Calculated properties

- amorphous Ga-Zn oxide (Ga:Zn = 2:1), Ga atom (bonded to 4 O; 3.91 Å from the defect) at an O vacancy holding one H (charge +1; as H on metal; the missing O was bonded to 2 Ga and 2 Zn; nearest metals Zn at 1.9 Å, Ga at 1.9 Å, Zn at 2.4 Å, Ga at 2.4 Å and Zn at 3.4 Å): LAK on r2SCAN geometries (remark: such values missed their lab check; a learned potential made the glass) quadrupole coupling C_Q of ⁷¹Ga 23.7 MHz
- monoclinic HfO2 in P21/c, La on Hf's site next to interstitial Li, charge +2, spin 1, about C1 symmetry, nucleus: Hf with 7 O at 2.01 to 2.38 Å and 1 Li at 2.78 Å, 3.96 Å from the atom with the most spin: DD-PBE0 on HSE06 geometries (remark: the isotropic part lacks core polarization) isotropic ¹⁷⁷Hf hyperfine coupling a -12.6 MHz, axial ¹⁷⁷Hf hyperfine coupling b (A∥ = a + 2b) 0.52 MHz
- clean amorphous InGaZnO4 surface, etch step (*Br)(*OH)GaBr2 → the surface without it + GaBr3(g) (GaBr3 leaving; once the site has reacted with 3 HBr), attack on the 1.93 Å bond of the Ga with pre-reaction bonds to O (1.93 Å) and Br (2.28, 2.28, 2.39 Å), in a cell of 1.16 nm²: RPBE//r2SCAN+rVV10 (remark: not checked against measurements; one patch of a glass that a learned potential made) reaction energy (to the separated products) 0.69 eV, desorption energy of the gaseous product 0.73 eV
- bare anatase TiO2(101), surface Ti atom (bonded to 5 O, and to O of the adsorbate; 0.7 Å below the adsorbate-free surface's top heavy atom) beside intact adsorbed hexafluoroacetylacetone (enol), coverage 0.86 per nm²: r2SCAN ΔSCF on r2SCAN+rVV10 geometries (remark: its lab check passed, but had no case like this; its calibration, in a metal, may not carry over; at best metastable, as a reacted form is lower; less sure, as electrons probably drifted into a level that the hole pulls down; less sure for a transition metal in a compound) core-level Ti 2p3/2 binding energy (from the vacuum level of the adsorbate-free surface, calibrated to one measured line) 463.36 eV
- gas-phase Ni(C2H4)(CO)2 fragmentation yielding Ni(CO)2 and C2H4: CCSD(T)//ωB97X-D3(BJ) (remark: not checked against measurements; some of this molecule's thresholds have a large triples correction) bond dissociation energy at 0 K 1.50 eV
- clean bixbyite Y2O3(111), ligand transfer O* + COF2 → O-COF* + F*, which hands F to a top Y atom (originally bonded to 5 O), 1.94 nm² slab cell: r2SCAN+rVV10 (remark: not checked against measurements; a halogen has also taken the site of a surface O; the ligand ends on another atom) reaction energy (from the separated reactants to the product, at the best site found) -4.30 eV
- TiN(111), with a full layer of NH in the places of the next N, C atom (in C6H18N3Ti; bonded to 2 H, N and C; one of 2 alike) of the adsorbed product of the step N-Ti(NEtMe)3* + NH3 → N-Ti(NH2)(NEtMe)2* + HNEtMe (earlier: Ti(NEtMe)4 binds at N-H and loses NEtMe as HNEtMe), coverage 1.08 per nm²: PBEsol ΔSCF on r2SCAN+rVV10 geometries (remark: not checked against measurements; an idealized termination; the product may have lower forms; the hole is probably overscreened in this small cell) core-level C 1s binding-energy shift (relative to C bonded to 2 H, N and C in gaseous Ti(NEtMe)4, after adding the adsorbate-free surface's work function) -2.11 eV
- Ru(0001) (clean surface), C atom (bonded to H and 2 C, and to Ru of the surface) of intact adsorbed 2,2,6,6-tetramethyl-3,5-heptanedione (enol), θ = 0.63 nm⁻²: r2SCAN ΔSCF on r2SCAN+rVV10 geometries (remark: its lab check passed, but had no case like this) core-level C 1s binding energy (from the Fermi level, calibrated to one measured line) 284.19 eV
- alpha-gallium nitride, nearest-neighbor Mn_Ga–In_Ga pair, charge +1, spin 3/2, about C1 symmetry, nucleus: N with 1 Mn at 1.88 Å and 3 Ga at 1.99 to 2.01 Å, 1.88 Å from the atom with the most spin: DD-PBE0 on HSE06 geometries isotropic ¹⁴N hyperfine coupling a -2.82 MHz, axial ¹⁴N hyperfine coupling b (A∥ = a + 2b) -1.93 MHz, quadrupole coupling eQVzz/h of ¹⁴N 1.21 MHz, net spin on the atom (in its Voronoi cell) -0.060 electrons
- the reaction SiBr2CH3* → CH3* + SiBr2* on Si-terminated HfSi(210) (axes b < c < a): r2SCAN+rVV10//rev-vdW-DF2 (remark: the same calculation in rev-vdW-DF2 missed its lab check) activation barrier from the adsorbed reactant 1.52 eV
- copper iodide (CuI) in F-43m, tensile axis ∥ [110], all other σ_ij = 0: RPBE true tensile stress (at 1% tensile strain) 0.38 GPa, true tensile stress (at 2.5% tensile strain) 0.90 GPa, true tensile stress (at 5% tensile strain) 1.73 GPa, true tensile stress (at 7.5% tensile strain) 2.41 GPa, true tensile stress (at 10% tensile strain) 2.90 GPa, true tensile stress (at 12.5% tensile strain) 3.21 GPa
- otherwise clean GaAs(110) surface, reaction AsH2C(CH3)3(g) + CH3* → AsHC(CH3)3* + CH4(g) (exchange with a surface group; the molecule's H atom bonds to the surface group's C atom, and the rest of the molecule stays on the surface) at a surface Ga atom, with an H-terminated As neighbour, 1.35 nm² supercell: ωB97M-V//r2SCAN+rVV10 (remark: not checked against measurements) activation barrier (from the adsorbed state) 1.48 eV, transition-state energy (relative to the separated reactants) 0.34 eV, reverse barrier (from the adsorbed products) 1.48 eV